Calculated properties

r2SCAN meta-GGA gives Hf3Cu2Ga3 in Cmcm a magnetization M of 0.00 μ_B/atom.